Compound & Space group & Theory & Result \\
\hline
MnTiTe2 & R-3m & r2SCAN & largest atomic moment 4.42 μB; magnetisation 0.00 T \\
SrAg2As2O7 & C2 & HSE06 & theoretical least direct gap 3.50 eV \\